With r2SCAN meta-GGA, we obtain for FeHf2PtSb2 (space group I-42d) (biaxial ε∥ = +1.2%, (001) plane) (remark: doubtful) an electron effective mass m* of 2.70 m_0.
With OFR2, we obtain for RbPbRhF6 (space group F-43m) a directional harmonic mean hole mass ⟨1/mh*⟩⁻¹ of 5.152 m_0.
Calculations on LiNbO3 (space group C2/m) with HSE06 hybrid DFT yield a computed Eg of 4.50 eV. When LiNbO3 (R3c) is measured, the optical gap is 3.8 eV (single crystal, approximate, absorption edge at 330 nm).
With DFT-LDA, we obtain for AgGaSTe (space group R3m) (remark: doubtful: it includes the strain energy of another functional's geometry) a formation energy from the elements of -0.16 eV per atom.
With r2SCAN meta-GGA, we obtain for Al2Co2NiRu (space group P3m1) (5 GPa) a unit cell dimension a of 4.029 Å, a unit-cell parameter c of 4.938 Å, a mass density of 7.933 g cm⁻³, an average distance from each atom to its closest neighbor of 2.432 Å, a shortest Al–neighbor distance in the first coordination shell of 2.453 Å and a longest Al bond length in the first coordination shell of 2.820 Å.
With SCAN+rVV10, we obtain for ordered TiSi0.5Ge0.5O4 (space group I-4m2) a directional harmonic mean hole mass ⟨1/mh*⟩⁻¹ of 1.930 m_0 and a median of the energy distribution of optical transitions of 6.325 eV.
With LDA (VWN), we obtain for AuNi3 (space group P63/mmc) (lattice fixed to that of Ni3In) an average DOS within approximately ±0.2 eV of the Fermi level of 1.964 states/eV per atom, a spin polarisation near the Fermi level of -77.16 % and a largest on-site spin moment of 0.538 μ_B.
With SevenNet-0 (machine-learned potential), we obtain for MgAl2ZrO6 (space group P-3m1) a min. optical phonon freq. at Γ (imag. as negative) of 123.4 1/cm.
Calculations on Be5Cd2S7 (space group R3m) with r2SCAN meta-GGA yield a mass density of 3.400 g cm⁻³, an average distance from each atom to its closest neighbor of 2.152 Å, a unit cell dimension a of 3.606 Å, a unit-cell parameter c of 64.30 Å and a Be-site bond length averaged over the 4 nearest neighbours of 2.164 Å.
Calculations on C6H14S5 (space group C2) (3 GPa) with HSE06+D3 yield an electron effective mass m* of 1.00 m_0.
Calculations on PdRhTi6 (space group Pm-3) (lattice fixed to that of V6RhPd) with HSE06 hybrid DFT yield a computed Eg of 0.00 eV.
Calculations on B1 carborundum with optB88-vdW (remark: doubtful: it includes the strain energy of another functional's geometry) yield an E − E(R3m) of 826.1 meV atom⁻¹.